## Li2MnTeO6 (No. 146), Nb_Te center, 1 in 4
r2SCAN meta-GGA results
theoretical widest DOS gap near the Fermi level EF: 1.492 eV
theoretical E_gap (HOMO-LUMO): 0.000 eV

## Zr2TiGeO8 (No. 82), neutral Zr_i center, 24-atom cell
r2SCAN+D3(BJ) results
theoretical widest DOS gap near the Fermi level EF: 2.441 eV
theoretical E_gap (HOMO-LUMO): 0.610 eV

## TiSnS2Se2 (No. 164), Al_Ti center, 1 in 4
PET-OMat-S+D3(BJ) (machine-learned potential) results
ΔE_sub: 1.6 eV

## tantalum nickel phosphide TaNiP (No. 62), (100) surface, 9.1 Å film
r2SCAN+rVV10 results
density of states within about 0.2 eV of the Fermi energy: 0.548 states/eV per atom

## ordered Sn0.5Si1.5S3 (No. 146)
HSE06 hybrid DFT results
remark: doubtful: it includes the strain energy of another functional's geometry
enthalpy of formation: -0.3 eV atom⁻¹

## Pd6SnBi2 intermetallic (No. 8), Ga_Sn center, 1 in 4
r2SCAN meta-GGA results
a-axis length: 5.708 Å
unit-cell parameter b: 5.708 Å
c-axis length: 10.96 Å
mean distance between the dopant and its 12 nearest neighbours: 2.785 Å
relative change in mean atomic volume: -0.824 %

## Pt4In intermetallic (No. 74), (001) surface, 20.8 Å film
HISS results
theoretical band-gap energy: 0.0 eV

## Ba2Au5Ag5 intermetallic (No. 47), Ca_Ba center (next to 12 Ag and 6 Au), 1 in 4
GGA-PBEsol results
density of states within about 0.4 eV of the Fermi energy: 0.374 states/eV per atom

## Fe2ZnAl (P4/mmm), Si substituting for Al, 1 in 8
r2SCAN meta-GGA results
density of states within about 0.4 eV of the Fermi energy: 0.562 states/eV per atom
near-EF spin polarization: -40.17 %
net spin magnetisation per cell: 36.35 μB
largest atomic spin magnetic moment: 2.428 μB

## Sr2AcYO4I2 (No. 38)
revTPSS results
remark: doubtful: it includes the strain energy of another functional's geometry
enthalpy of formation: -2.9 eV atom⁻¹

## barium copper antimonide BaCu2Sb2 (No. 129), (100) surface, 6.9 Å film
GGA-PBEsol results
work function φ: 3.9 eV

## ScInSe2 (R3m), P substituting for Se (site 2 of 2), 1 in 14
PET-MAD-S 1.6 (machine-learned potential) results
ΔE_sub: 1.3 eV

## MgScZr2 intermetallic (No. 99), (110) surface, 6.7 Å film
r2SCAN+SOC results
work function φ: 3.5 eV

## CoGeO3 (No. 15), Ga_Ge center, 1 in 8
GGA-PBEsol results
net spin magnetisation per cell: 25 μB
largest atomic spin magnetic moment: 2.618 μB

## AlB2-type TaB2
WC results
density of states within about 0.4 eV of the Fermi energy: 0.314 states/eV per atom

## Ag4Cu intermetallic (No. 166), (10-11) surface, 9.8 Å film
GGA-PBEsol results
density of states within about 0.2 eV of the Fermi energy: 0.269 states/eV per atom

## potassium lithium copper bromide KLiCu2Br4 (No. 23), (001) surface, 8.3 Å film
r2SCAN meta-GGA results
conduction band minimum below the vacuum level: 2.8 eV

## Ge4N4SO (No. 8)
HSE06 hybrid DFT results
mixing energy relative to Ge2N2O and Ge2N2S in the Cmc21 structure: 6.211 meV atom⁻¹

## potassium copper telluride KCuTe (No. 194), Pb_Cu center, 1 in 8
r2SCAN meta-GGA results
remark: doubtful: the moment doesn't fit the electron count, so bands are partly filled on this k-mesh
net spin magnetisation per cell: 0.667 μB
largest atomic spin magnetic moment: 0.200 μB

## V3Ru (Cmcm), (001) surface, 6.3 Å film
PET-MAD-S 1.6 (machine-learned potential) results
specific surface energy: 3.0 J/m^2

## Ca3Mg2Al7 (C2/m)
HSE06 hybrid DFT results
density of states within about 0.4 eV of the Fermi energy: 0.360 states/eV per atom

## CaHfNi2 intermetallic (No. 123), (110) surface, 6.8 Å film
OFR2 results
work function φ: 3.2 eV

## vacancy-ordered double perovskite Rb2ZrCl6, neutral H_i center, 36-atom cell, from the pure elements
GGA-PBEsol results
defect formation energy: 2.1 eV

## Ag2CdGeS4 (No. 33), Pb_Ge center, 1 in 4
SG4 results
remark: doubtful: it includes the strain energy of another functional's geometry
ΔE_sub: 1.3 eV